compound  space group  system  functional  remark  substitution energy [eV]
orthorhombic CdZnSiO4  No. 24  Sb_Si, 1 in 4  GGA-PBEsol  doubtful  5.63
monoclinic GeSi5  No. 10  Al_Ge, 1 in 4  GGA-PBEsol  -  0.83
trigonal In2AlPAs2  No. 156  Sn_In (next to 1 As and 3 P), 1 in 8  GGA-PBE  -  0.96
trigonal Zn3S2Se  No. 156  I_Se (site 1 of 2), 1 in 8  GGA-PBE  -  2.10
tetragonal Sr2RuSnO6  No. 87  Ga_Ru, 1 in 4  r2SCAN meta-GGA  doubtful: it includes the strain energy of another functional's geometry  -2.89
YNbSi4  C2  Sc substituting for Nb, 1 in 5  GGA-PBEsol  -  -0.45
Ga4Se3S  P3m1  Si substituting for Ga (site 1 of 4), 1 in 16  PBE+D3(BJ)  -  1.61
trigonal GaAl2N3  No. 156  Sc_Al (site 3 of 4), 1 in 16  GGA-PBEsol  -  0.14
pyrochlore La2Hf2O7  No. 227  N_O (next to 4 La), 1 in 28  GGA-PBE  -  5.97
trigonal ordered WS1.75Se0.25  No. 156  As_Se, 1 in 4  PBE+D3(BJ)  -  1.57
W2SSe3  P3m1  V substituting for W (next to 3 S and 3 Se), 1 in 8  PBE+D3(BJ)  -  -0.29
monoclinic ordered Mg0.2Zn0.8Te  No. 8  Sb_Te (site 5 of 5), 1 in 15  r2SCAN meta-GGA  doubtful  1.68
rhombohedral GeSb2Te4  No. 166  As_Te (next to 3 Sb and 3 Te), 1 in 16  PET-OMat-S (machine-learned potential)  -  -0.02
orthorhombic AlTaO4  No. 65  Ti_Ta, 1 in 4  vdW-DF-cx  doubtful: it includes the strain energy of another functional's geometry  1.14
trigonal ZrSiC2  No. 156  Ga_Si (site 3 of 3), 1 in 9  PET-OMAD-S (machine-learned potential)  -  1.67
triclinic ordered Ge0.4Si0.6  No. 2  As_Si (next to 3 Ge and 1 Si), 1 in 18  optB88-vdW  doubtful: it includes the strain energy of another functional's geometry  0.68